SrMgSbF (#129), Co replacing Mg / HSE06 hybrid DFT / transition level ε(0/−) measured from the VBM: 0.97 eV / transition level ε(0/−) measured down from the CBM: 0.71 eV
YBS3O12 (C2/c), interstitial Y / r2SCAN with HSE06 band edges / transition level ε(3+/+) measured from the VBM: 2.76 eV / transition level ε(3+/+) measured down from the CBM: 4.81 eV / transition level ε(2−/3−) measured from the VBM: 6.92 eV / transition level ε(2−/3−) measured down from the CBM: 0.65 eV
M'-LuTaO4 (P2/c), Ti on Ta's site / r2SCAN with HSE06 band edges / transition level ε(0/−) measured from the VBM: 1.17 eV / transition level ε(0/−) measured down from the CBM: 4.58 eV / transition level ε(−/2−) measured from the VBM: 5.32 eV / transition level ε(−/2−) measured down from the CBM: 0.44 eV
Ba3InSe4Br (#140), N replacing Se / DD-RSH-CAM / transition level ε(3+/2+) measured from the VBM: 0.76 eV / transition level ε(3+/2+) measured down from the CBM: 2.96 eV / transition level ε(2+/+) measured from the VBM: 1.13 eV / transition level ε(2+/+) measured down from the CBM: 2.59 eV / transition level ε(+/0) measured from the VBM: 1.64 eV / transition level ε(+/0) measured down from the CBM: 2.08 eV